DFT results

bare Co(0001), reaction SiMe3(NMe2) → C5H14NSi* + H* (by C-H scission; SiMe3(NMe2) = (dimethylamino)trimethylsilane), 0.84 nm² cell; r²SCAN+rVV10; Bader charge of the reacting Co atom at the transition state 0.03 e; Bader charge of the reacting C atom at the transition state 0.56 e; Bader charge of the reacting H atom at the transition state -0.29 e